Computed values

According to HSE06 + transition-state theory with r²SCAN prefactors, an O vacancy in amorphous In-Ga oxide (In:Ga = 3:1) (mean over samples) (remark: a learned potential made the glass; not checked against measurements) has a log10 D (cm²/s) at 100 °C, q = +2 of -20.5, a log10 D (cm²/s) at 200 °C, q = +2 of -16.5, a log10 D (cm²/s) at 300 °C, q = +2 of -13.8 and a log10 D (cm²/s) at 400 °C, q = +2 of -12.0.
At the DD-PBE0 + transition-state theory with r²SCAN prefactors level, H interstitial defect in a low-density amorphous InGaZnO₄ network (5.53 g cm⁻³) (S2 (168-atom structural model)) (remark: a learned potential made the glass; the activation energy is too high, to judge by measurements; the highest saddle's energy is only estimated) shows a log10 D (cm²/s) at 100 °C, q = +1 of -19.5, a log10 D (cm²/s) at 200 °C, q = +1 of -15.5, a log10 D (cm²/s) at 300 °C, q = +1 of -13.0 and a log10 D (cm²/s) at 400 °C, q = +1 of -11.3.
At the r²SCAN + transition-state theory level, interstitial H in amorphous In-Ga-O with an In/Ga atomic ratio of 1/2 (S5 (180-atom structural model)) (remark: a learned potential made the glass; the activation energy is too high, to judge by measurements) shows a log10 D (cm²/s) at 100 °C, q = +1 of -17.5, a log10 D (cm²/s) at 200 °C, q = +1 of -13.9, a log10 D (cm²/s) at 300 °C, q = +1 of -11.6 and a log10 D (cm²/s) at 400 °C, q = +1 of -10.1.
According to DD-PBE0 + transition-state theory with r²SCAN prefactors, O-vacancy defect in amorphous Ga₂O₃ (S2 (180-atom structural model)) (remark: a learned potential made the glass; not checked against measurements) has a log10 D (cm²/s) at 100 °C, q = +2 of -26.1, a log10 D (cm²/s) at 200 °C, q = +2 of -20.8, a log10 D (cm²/s) at 300 °C, q = +2 of -17.5 and a log10 D (cm²/s) at 400 °C, q = +2 of -15.2.
At the HSE06 + transition-state theory with r²SCAN prefactors level, interstitial H in amorphous Ga-Zn-O with an Ga/Zn atomic ratio of 1/5 (S2 (150-atom structural model)) (remark: a learned potential made the glass; the activation energy is too high, to judge by measurements) shows a log₁₀(D / cm² s⁻¹) at 100 °C for EF = E_CBM, including trapping at q = -1 of -18.3, a log₁₀(D / cm² s⁻¹) at 200 °C for EF = E_CBM, including trapping at q = -1 of -14.7, a log₁₀(D / cm² s⁻¹) at 300 °C for EF = E_CBM, including trapping at q = -1 of -12.4 and a log₁₀(D / cm² s⁻¹) at 400 °C for EF = E_CBM, including trapping at q = -1 of -10.7.